DFT-r2SCAN gives LaPtGaAl2 (#107) a CIE L* of 79, a CIE a* of 1, a yellowness (b*) of 4 and a chroma in the CIE L*a*b* colour space of 4.